formula  space group  case  method  result
ZnTeMoO6  P21212  sheet, 1 layer  rVV10  cleavage energy E$_{cl}$ 0.56 J/m²
InAuZrTe3  Cmcm  -  PET-OMat-S (machine-learned potential)  volume per atom 28.8 A^3/atom
(010) ZnBi$_{2}$O$_{4}$ surface  C2/m  5.1 Å thick layer  HSE12s+SOC  E$_{vac}$ − E$_{CBM}$ 3.07 eV
Fe$_{5}$Pt$_{4}$Pd  P4/mmm  -  HSE03  calculated E$_{g}$ 0.00 eV